When a Ce dopant on a Zn site in ZnMgO$_2$ in Pmc2$_1$, #26 (ordered phase of the alloy) is calculated with r2SCAN with HSE06 band edges (remark: less sure for a partly filled d or f shell; an unsure finite-size correction; the host's gap may be too narrow; not checked against measurements), the transition level above valence band (+2/+1) is 2.09 eV and the transition level below conduction band (+2/+1) is 1.78 eV.
When a single arsenic vacancy near the interface of fully strained In$_{0.5}$Ga$_{0.5}$P on (001)-oriented GaAs (distance from interface 1 into GaAs = 4.9 Å, 4 bonds to Ga) is calculated with HISS (remark: one site in one model; the defect moves or rebonds away from this site; not converged with the cell's size; the same calculation in HSE06 missed its lab check), the effective correlation energy U (charge -1) is 0.29 eV and the effective correlation energy U (charge -2) is -0.44 eV.
We ran DFT (r2SCAN) on Se-doped GaSb (F-43m, 6.25% of Sb sites substituted, 1.1×10²¹ cm⁻³) (ordered doping with neutral centers, lattice parameters constrained to undoped r2SCAN+rVV10 values, excluding spin-orbit coupling) (remark: the same calculation in HSE06 missed its lab check) and found that its rise of the absorption edge (undoped host with as many electrons in rigid bands) is 0.712 eV, its optical effective mass (undoped host with as many electrons in rigid bands) is 0.204 m_e and its unscreened plasma energy (undoped host with as many electrons in rigid bands) is 2.72 eV.
When an Y dopant on an Au site in purple gold in Fm$\bar{3}$m, #225 is calculated with RPBE on r2SCAN geometries (remark: not checked against measurements), the solution energy (against bulk Y and bulk Au) is 2.96 eV.
We ran optB88-vdW//rev-vdW-DF2 on the reaction Ir(hfac)* → Ir(CF3C(O)CC(CF3)O)* + H* on Ir(100) (hfac: hexafluoroacetylacetonate) (remark: the same calculation in rev-vdW-DF2 missed its lab check) and found that its activation barrier from the adsorbed reactant is 0.88 eV.
When perovskite (BaTiO$_3$)_8 containing 2 Ba-site La and 2 Ti-site Ga (stress-free SQS, one configuration, sp. gr. Cm, pseudocubic c ≥ b ≥ a) is calculated with PBEsol on r2SCAN+rVV10 geometries (remark: not checked against measurements), the mean Born effective charge of Ti along a is 6.75 e, the mean Born effective charge of Ti along b is 6.27 e, the mean Born effective charge of Ti along c is 6.27 e, the mean Born effective charge of Ga along a is 3.49 e, the mean Born effective charge of Ga along b is 4.18 e and the mean Born effective charge of Ga along c is 4.18 e.
We ran DFT (r2SCAN) on an O atom (bonded to 1 In and 2 Ga; 2.81 Å from the defect) at an O vacancy (charge 0; the missing O was bonded to 1 In and 2 Ga; nearest metals Ga at 1.5 Å, Ga at 1.7 Å, In at 2.7 Å, Ga at 3.3 Å and Zn at 3.6 Å) in In-Ga-Zn oxide (amorphous, 3:2:1 metal atomic ratio) (remark: such values missed their lab check; a learned potential made the glass) and found that its quadrupole coupling C_Q of ¹⁷O is 5.11 MHz and its field-gradient asymmetry η is 0.15.
We ran PBEsol (partly with r2SCAN force constants) + T-matrix on a Si dopant on a Zn site in indium gallium zinc oxide in R3m, #160 (ordered cell, defect charge +2) (remark: not checked against measurements; the defect's scattering is probably a little low; a charged defect's resonance can depend on the cell's size; the real, disordered material conducts heat much less well) and found that its lowest resonant phonon-scattering frequency (sharp or broad, from the scattering phase shifts) is 2.2 THz.
We ran rev-vdW-DF2 on an adatom of Mo on free-standing monolayer MoSi2N4 (remark: not checked against measurements) and found that its formation energy when neutral (from bcc Mo) is 6.49 eV.
When the aqueous cleavage of the Si-C bond of Si(OH)F2-CH3 (a cluster model of a low-k organosilicate) by HF with H3O⁺ (3 further explicit waters, etchant at 1 mol/L, its parts already together, associative path) is calculated with DLPNO-CCSD(T)/CBS//B3LYP-D4 plus ωB97M-V/SMD solvation (remark: this method missed its lab check; the change with temperature is unreliable), the log10 of the Eyring rate per bond in s⁻¹ (80 °C, 1 mol/L of preassociated etchant) is -11.6.
When I migration by the interstitial mechanism in Mo in Im-3m is calculated with DFT (r2SCAN) (remark: not checked against measurements; the small cell strains the interstitial, raising its energy; the small cell strains the saddle, raising its energy), the migration barrier for diffusion in three dimensions (without zero-point energy) is 0.55 eV and the migration barrier for diffusion in three dimensions (with zero-point energy) is 0.53 eV.
We ran transition-state theory with Eckart tunneling on r2SCAN-D4//ωB97X-D3(BJ) on the homogeneous gas-phase protolytic reaction between Ta(CH$_3$)$_3$Cl$_2$ and CH$_3$OH producing Ta(CH$_3$O)(CH$_3$)$_2$Cl$_2$ and CH$_4$ (remark: the same calculation in ωB97M-V missed its lab check on rates) and found that its log10 of the rate constant in cm³ molecule⁻¹ s⁻¹ (100 °C, high-pressure limit) is -18.0, its log10 of the rate constant in cm³ molecule⁻¹ s⁻¹ (200 °C, high-pressure limit) is -17.3, its log10 of the rate constant in cm³ molecule⁻¹ s⁻¹ (300 °C, high-pressure limit) is -16.8 and its log10 of the rate constant in cm³ molecule⁻¹ s⁻¹ (400 °C, high-pressure limit) is -16.5.
When a W dopant on an Al site in Al$_3$InAs$_4$ in P$\bar{4}$3m, #215 (ordered phase of the alloy) is calculated with r2SCAN with HSE06 band edges (remark: a further charge may be stable), the lowest stable charge is -1 e.
When an Ir dopant on a Ti site in rutile titania (total magnetic moment 3 μB for q = +2 and 2 μB for q = +1) is calculated with r2SCAN + one-dimensional multiphonon theory with HSE06 coupling (remark: depends on the cell's size; from an extrapolated curve; other routes probably dominate; such values missed their lab check badly, and real capture can be far faster), the direct multiphonon capture cross-section at 300 K (electron capture at charge +2) is 1.7e-18 cm².
When a Zn atom (bonded to 4 O; 3.39 Å from the defect) at an O vacancy holding one H (charge +1; as H on metal; the missing O was bonded to 2 Ga and 1 Zn; nearest metals Ga at 1.6 Å, Zn at 1.9 Å, Ga at 2.1 Å, Zn at 3.4 Å and Zn at 3.7 Å) in amorphous GaZnO_x (Ga/Zn = 2/1) is calculated with DFT (r2SCAN) (remark: not checked against measurements; a learned potential made the glass; without the cell's charged background, about 0.2 eV higher per unit of positive charge; with the core hole its sign may differ), the initial-state Zn 1s binding-energy shift (relative to its element's mean in the defect-free film) is -0.12 eV and the initial-state Zn 1s binding-energy shift (relative to the same atom without the defect) is -0.15 eV.
When a Ta atom (in Cl4Ta; bonded to 4 Cl, and to 3 Pt of the surface) of the adsorbed product of the step TaCl5 → TaCl4* + Cl* on adsorbate-free Pt(111) (θ = 0.94 nm⁻²) is calculated with RPBE ΔSCF on r2SCAN+rVV10 geometries (remark: its lab check passed, but had no case like this; the program warned about the relaxation's electronic state; its calibration, in a metal, may not carry over; the product may have lower forms; less sure for a transition metal in a compound), the core-level Ta 4f7/2 binding energy (from the Fermi level, calibrated to one measured line) is 24.48 eV.
When Ag in place of one Al atom 2.9 Å below the Al-terminated NiAl(100) surface is calculated with rev-vdW-DF2, the height of Ag above the clean surface's top atoms is -2.78 Å, the displacement of Ag from the lattice site is 0.08 Å, the distance from Ag to the nearest Ni is 2.64 Å, the distance from Ag to the nearest Al is 2.70 Å, the Bader charge of Ag is -0.51 e and the largest displacement of a host atom is 0.24 Å.
We ran CCSD(T)//ωB97X-D3(BJ) on the exchange reaction TiHBr$_3$(g) + AlH$_3$(g) → TiH$_2$Br$_2$(g) + AlH$_2$Br(g) (remark: not checked against measurements) and found that its reaction enthalpy at 298 K is 44.4 kJ/mol.
We ran ωB97M-V/SMD//B3LYP-D4 on the solvated second intermediate (INT2) in F⁻ cleavage of the Si-N bond of cluster Si(OH)$_3$-N(CH$_3$)SiH$_3$ (SiCN model) in aqueous solution (3 further explicit waters, etchant at 1 mol/L, associative path; at this point: adduct) and found that its Si-N Wiberg bond order (bond to the leaving group) is 0.36, its intrinsic atomic orbital charge on the central Si is 1.89 e, its intrinsic atomic orbital charge on the leaving N is -0.79 e and its Si-F Wiberg bond order (new bond) is 0.51.
When thermal atomic layer deposition of copper on Cu(111) with copper acetylacetonate (Cu(acac)2) followed by O$_2$ and then H$_2$ (doses: 10 Pa for 2 s then 100 Pa for 10 s then 100 Pa for 10 s, with 5 s purges, acac: acetylacetonate) is calculated with a mean-field microkinetic model on r2SCAN+rVV10//rev-vdW-DF2 (worse than guessing on published processes) (remark: this model missed its lab check; the precursor already loosens a ligand as it lands; the model has no sink for the precursor's carbon, so any that stays limits growth; saturation is unsure, as dense layers rebuild the surface), the lowest temperature of the ALD window (scanned from 50 to 400 °C) is 125 °C.
When polar orthorhombic (Pca21) Hf0.25Zr0.75O2 with Ca on 3.12% of the cation sites and compensating vacancies on 1.56% of the O sites (stress-free, one quasi-random Zr24Hf7CaO63 cell, uniform polarization reversal through the tetragonal structure) is calculated with DFT (PBEsol) (remark: the same calculation in r2SCAN+rVV10 missed its lab check; real films switch at far lower fields), the intrinsic coercive field from the path's steepest slope (forward) is 9.2 MV/cm and the intrinsic coercive field from the path's steepest slope (backward) is 7.0 MV/cm.
We ran r2SCAN+rVV10 on the reaction Al* + 3 F* + 2 CH3SH(g) → Al vacancy + AlF(SCH3)2(g) + 2 HF(g) at a top Al atom (originally bonded to 3 F and 3 O) on fluorinated α-Al$_2$O$_3$(0001), θ(F) = 10.2 nm⁻² (after surface restructuring, in a cell of 1.37 nm²) (remark: this method missed its lab check on which materials etch; the surface has many rebuilt forms, and lower ones may exist) and found that its overall reaction energy per atom removed is 6.29 eV.
When aluminum arsenide in F$\bar{4}$3m, #216 ((111)[11$\bar{2}$] shear test under a steady hydrostatic tensile preload of 2 GPa, otherwise free to deform, stress and strain zeroed after preloading) is calculated with RPBE, the true shear stress (at 1.4% shear strain) is 0.44 GPa, the true shear stress (at 3.5% shear strain) is 1.08 GPa, the true shear stress (at 7% shear strain) is 2.04 GPa, the true shear stress (at 10.5% shear strain) is 2.88 GPa, the true shear stress (at 14% shear strain) is 3.60 GPa and the true shear stress (at 17.5% shear strain) is 4.22 GPa.
When the complexation reaction [Ce(H$_2$O)$_8$]³⁺ + C$_4$H$_5$NO$_4$²⁻ = [Ce(C$_4$H$_5$NO$_4$)(H$_2$O)$_6$]⁺ + 2 H$_2$O in water (ligand, in any protonation state: iminodiacetate) is calculated with LC-ωPBE-D3(BJ)/SMD//B3LYP-D4 with no outer waters (remark: the same calculation in ωB97M-V/SMD missed its lab check; the method's mean absolute error on like measurements is 10.4 log units; a structure keeps a stray imaginary mode), the log10 of the binding constant at 25 °C is 17.3.
We ran rev-vdW-DF2 on Ru(CH2CHCHCH2)(PhEt) adsorbed on Ru(0001) precovered with 0.6 PhEt per nm² (1.59 nm² cell, PhEt: ethylbenzene) (remark: this method missed its lab check on clean surfaces; a bond is so stretched that an adsorbate may be little more than its pieces) and found that its adsorption energy (negative if bound) is -3.09 eV and its change in adsorption energy from the clean surface (positive if weaker) is 0.43 eV.
We ran r2SCAN on HSE06 geometries on a vacant Ga site adjacent to a S dopant on an O site in β-gallia in C2/m, #12 (charge 0, spin 1/2, on the Ga site with 4 O at a mean 1.84 Å and the O site with 3 Ga at a mean 1.87 Å, about C1 symmetry, nucleus: O with 3 Ga at 1.92 to 1.98 Å, 2.4 Å from the atom with the most spin) (remark: a lower, rearranged state exists; the sign means little, as η is near 1) and found that its quadrupole coupling eQVzz/h of ¹⁷O is -1.25 MHz.
We ran PBEsol + Landauer transport on C at the Σ3 CSL twist boundary on the (110) plane of bcc W (interstitial solute, 2.35×10¹⁴ atoms/cm²) (remark: the same calculation in r2SCAN missed its lab check on pure metals' clean boundaries; the functionals differ widely on the added resistance; may not be converged) and found that its specific resistance added to the clean boundary's is -0.060 fΩ m², its specific resistance is 1.29 fΩ m², its mean electron reflection probability is 53.4 % and its Landauer conductance per area is 0.4131 ×10¹⁵ S/m².
When the homogeneous gas-phase protolytic reaction between VCl$_4$ and HI producing VCl$_3$I and HCl is calculated with ωB97X-D3(BJ), the V-I distance (new bond in the first product) is 2.46 Å, the V-I Mayer bond order (new bond in the first product) is 1.32, the Hirshfeld charge on the V in the first product is 0.28 e, the H-Cl distance (new bond in the second product) is 1.28 Å and the H-Cl Mayer bond order (new bond in the second product) is 0.99.
When gaseous Ru(OMe)3 (name: trimethoxoruthenium) is calculated with G0W0@ωB97X-D3(BJ)//ωB97X-D3(BJ) (remark: not checked against measurements), the binding energy of occupied level 1 (counted from the highest, with levels of like energy grouped) is 8.2 eV, the binding energy of occupied level 2 (counted from the highest, with levels of like energy grouped) is 8.2 eV, the binding energy of occupied level 3 (counted from the highest, with levels of like energy grouped) is 8.6 eV, the binding energy of occupied level 4 (counted from the highest, with levels of like energy grouped) is 10.2 eV, the binding energy of occupied level 5 (counted from the highest, with levels of like energy grouped) is 10.6 eV and the binding energy of occupied level 6 (counted from the highest, with levels of like energy grouped) is 11.4 eV.
We ran r2SCAN+rVV10 on the reaction Hf(NMe2)4 → Hf(NMe2)3* + NMe2* (dissociative adsorption) on pristine Ta(110) surface (cell cross-section 1.23 nm² parallel to the surface) (remark: this method missed its lab check on barriers) and found that its activation barrier (from the adsorbed state) is 0.42 eV, its transition-state energy (relative to the separated reactants) is -3.10 eV and its reverse barrier is 0.06 eV.
When the H interstitial adjacent to a B dopant on a Si site in zircon-type hafnium orthosilicate (charge +1, spin 1/2, about C1 symmetry, nucleus: Si with 4 O at 1.62 to 1.63 Å, 3.2 Å from the atom with the most spin) is calculated with r2SCAN on HSE06 geometries, the net spin on the atom (in its Voronoi cell) is -0.001 electrons.
When polar o-ZrO$_2$ with 6.25% of the cations replaced by Ga and 1.56% of the O sites left vacant as compensation (uniform switching with polar-spacer interchange, (001) film, ε$_{biax}$ = -3%, one quasirandom Zr$_{30}$Ga$_2$O$_{63}$ cell) is calculated with r2SCAN+rVV10, the volume per cation site (at the transition state) is 32.39 Å³ and the computed band gap (at the transition state) is 3.94 eV.